Simulation summary

Within r2SCAN on HSE06 geometries, Au on Si's site in diamond cubic Si (Fd-3m) (charge +1, spin 1, about Cs symmetry, nucleus: Si with 4 Si at 2.35 to 2.36 Å, 5.95 Å from the atom with the most spin, mean of 2 alike) (remark: the ground state is unsure; the isotropic part lacks core polarization) is found to have an isotropic hyperfine interaction with the ²⁹Si nucleus of -9.53 MHz and an axial component b of the ²⁹Si hyperfine tensor (A∥ = a + 2b) of -2.06 MHz.